DFT results

Crystal; Space group; System; Method; Volume per atom [A^3/atom]
ZrNbRu2Si2; Pm; +2% [100] uniaxial strain; SCAN; 15.2
HfZr2Cr; Pmmm; -2% isotropic strain within the (010) plane; DFT (PBEsol); 18.9
In4GaP3As2; R3m; -; DFT (PBEsol); 25.4
Pb2ZrTiO6; I4/m; +2.4% isotropic strain within the (001) plane; DFT (PBEsol); 13.4